First-principles data

Within PET-OMat-S+D3(BJ) (machine-learned potential), an ultrathin sheet of BiSb₃S₂Te₄ [Pm] (2-layer) is found to have a cleavage energy Ecl of 0.37 J/m^2.